DFT (r2SCAN) gives BaCo4O5 (space group I-4, no. 82) a maximum local moment m_max of 2.31 Bohr magnetons, a magnetisation μ0M of 0.00 T and a ferromagnetic stabilization energy relative to the lowest competing magnetic order of -88 meV per magnetic atom.

r²SCAN+U predicts that PrEuTiO4 (space group P2_1/c, no. 14) (remark: 4f moments left out; the magnetic order is undecided) has a maximum local moment m_max of 6.64 Bohr magnetons, a magnetisation μ0M of 0.82 T, a magnitude of the spin polarisation of the Fermi-level density of states of 75 % and a ferromagnetic stabilization energy relative to the lowest competing magnetic order of -3 meV per magnetic atom.

DFT (r2SCAN) gives Mn2RhPt (space group Pmmm) a maximum local moment m_max of 3.89 Bohr magnetons, a magnetisation μ0M of 0.00 T, a magnitude of the spin polarisation of the Fermi-level density of states of 0.00 % and a ferromagnetic stabilization energy relative to the lowest competing magnetic order of -53 meV per magnetic atom.

r²SCAN+U predicts that GaMo2O6 (space group Pc, no. 7) has a maximum local moment m_max of 1.07 Bohr magnetons and a magnetisation μ0M of 0.00 T.

hybrid DFT (HSE06) predicts that Cr5O12 (space group R-3c, no. 167) has a maximum local moment m_max of 2.35 Bohr magnetons, a magnetisation μ0M of 0.00 T and a ferromagnetic stabilization energy relative to the lowest competing magnetic order of -18 meV per magnetic atom.